Calculated properties

We ran r²SCAN on BeSnP₂ (001) [I-42d, tetragonal] and found that its surface energy is 1.1 J/m². When InGaAs₂ [P-4m2, tetragonal] is calculated with HSE, the theoretical least direct gap is 0.74 eV. Experiment gives Ga0.5In0.5As (alloy, F-43m) a band gap of 0.75 eV. When Cs12Ag5BiAuTa5Te22Se2 [C2] is calculated with r2SCAN+rVV10, the bulk modulus is 15 GPa. When Ag11Cd6HfSn5MoTe12Se12 [P1] is calculated with r2SCAN+rVV10, the density is 5.95 g/cm³, the energy above competing phases is 153 meV/atom and the cohesive energy is 3.11 eV/atom. We ran r2SCAN+rVV10 on Ca₂LaN₂ [P-3m1, trigonal] and found that its volume is 22 Å³ per atom. When Al₄RhF₁₅ (11-20) [R-3c, rhombohedral] is calculated with the study of adsorption in HSE06+D4 (starting from r2SCAN's structures), the adsorption energy of CO by HSE06+D4 is -2.58 eV. When Lu₂Hf₂N [P-3m1, trigonal] (compare: mixture) is calculated with RPBE against the same mixture relaxed again, the energy in RPBE above the mixture of its competing phases is 116 meV per atom. We ran r2SCAN+rVV10 on Zn₄Sb₂Te₃ (100) [I4₁/amd, tetragonal] and found that its surface energy is 0.5 J/m².